An Al atom (bonded to 3 C, and to 2 Ni and Al of the surface) of intact adsorbed AlEt3 on pristine NiAl (110) facet (areal coverage of 1.08 per square nanometer) was studied in RPBE ΔSCF on r2SCAN+rVV10 geometries (remark: not checked against measurements), where its core-level Al 2p3/2 binding-energy shift (relative to Al bonded to 3 C in gaseous AlEt3, after adding the adsorbate-free surface's work function) equals -1.87 eV.
Within rev-vdW-DF2, O2 adsorbed on Rh(111) precovered with 9.9 O per nm² (1.01 nm² cell) (remark: this method missed its lab check on clean surfaces; the layer rearranges into a higher form than its reference, and a lower one may exist; an adsorbed state may be short-lived; the search may have missed a lower arrangement of the layer) is found to have a change in adsorption energy from the clean surface (positive if weaker) of 1.28 eV.
Within r2SCAN+rVV10//rev-vdW-DF2, MoI4(a) + Si(a) → MoI3(a) + SiI(a) on Mo3Si(110) (Si-terminated) (remark: the same calculation in rev-vdW-DF2 missed its lab check; only an estimate, as no saddle converged) is found to have an activation barrier from the separately adsorbed reactants of 0.50 eV.
lone Nb atom on a substrate-free pristine 1T-PtSe2 single layer was studied in rev-vdW-DF2 on r2SCAN+rVV10 geometries (remark: not checked against measurements; may not be converged), where its barrier to pass through the sheet from where it lands equals 0.92 eV.
An O atom (bonded to 1 In, 1 Ga and 2 Zn; 3.46 Å from the defect) at interstitial H (charge +1; as a hydroxyl; nearest metals Zn at 2.5 Å, Zn at 2.5 Å, In at 2.7 Å, Zn at 2.7 Å and In at 3.0 Å) in amorphous In-Ga-Zn-O (In:Ga:Zn = 2:1:3) was studied in HSE06 on r2SCAN geometries (remark: such values missed their lab check; a learned potential made the glass), where its quadrupole coupling C_Q of ¹⁷O equals -2.76 MHz.
Within scalar-relativistic ωB97M-V, the isolated neutral Be–Be diatomic system (most stable electronic state found, E = 0 for the dissociated atoms) (remark: not checked against measurements) is found to have an interaction energy (1.2 Å apart) of 6.717 eV, an interaction energy (1.3 Å apart) of 4.943 eV, an interaction energy (1.4 Å apart) of 3.705 eV, an interaction energy (1.5 Å apart) of 2.824 eV, an interaction energy (1.6 Å apart) of 2.038 eV and an interaction energy (1.8 Å apart) of 1.067 eV.
Within transition-state theory on r2SCAN+rVV10, the reaction O-H* + Ru(EtCp)2 → O-Ru(EtCp)* + EtCpH (Ru(EtCp)2 = bis(ethylcyclopentadienyl)ruthenium) at a full inhibitor layer of hexamethyldisilazane (bound by SiMe3(NHSiMe3) + H* → SiC3H9* + SiC3H11N; 2.8 per nm²) on amorphous SiO2 with 4.1 OH per nm² (1.45 nm² cell, gas at 10 Pa) (remark: not checked against measurements; from a constrained structure, not a true saddle; one patch of a glass that a learned potential made; the final products' energy is unknown; the slab has a lower form; with estimated vibrations) is found to have a log10 of the net rate per site in s⁻¹, ignoring competing reactions (150 °C) of -62.9, a log10 of the net rate per site in s⁻¹, ignoring competing reactions (250 °C) of -51.5 and a log10 of the net rate per site in s⁻¹, ignoring competing reactions (350 °C) of -43.8.
A hydroxyl's O at interstitial H (charge +1) in reduced-density amorphous InGaZnO4 (ρ = 4.75 g cm⁻³) was studied in LAK ΔSCF on r2SCAN geometries (remark: a learned potential made the glass; without the cell's charged background, about 0.2 eV higher per unit of positive charge; some sites aren't minima in HSE06; some sites include a lasting rearrangement of the glass), where its core-level O 1s binding-energy shift (relative to its element's mean in the defect-free film, mean over 32 sites) equals 1.83 eV, its core-level O 1s binding-energy shift (relative to its element's mean in the defect-free film, lowest of 32 sites) equals 1.04 eV, its core-level O 1s binding-energy shift (relative to its element's mean in the defect-free film, highest of 32 sites) equals 2.44 eV, its core-level O 1s binding-energy shift (relative to its element's mean in the defect-free film, mean over the 4 sites where it's bonded to 1 Ga and 1 Zn) equals 1.82 eV, its core-level O 1s binding-energy shift (relative to its element's mean in the defect-free film, mean over the 4 sites where it's bonded to 2 In) equals 1.72 eV and its core-level O 1s binding-energy shift (relative to its element's mean in the defect-free film, mean over the 3 sites where it's bonded to 2 In and 1 Ga) equals 1.74 eV.